At the HSE06 on r2SCAN geometries level, an O atom (bonded to 1 Ga and 3 Zn; 3.21 Å from the defect) at interstitial H (charge -1; as H on metal; nearest metals In at 1.9 Å, Ga at 2.0 Å, Ga at 2.1 Å, Ga at 2.8 Å and Zn at 3.4 Å) in In-Ga-Zn oxide (amorphous, 4:2:3 metal atomic ratio) (remark: such values missed their lab check; a learned potential made the glass; usually not the lowest form at this charge) shows a C_Q (e²qQ/h) of ¹⁷O of 2.39 MHz.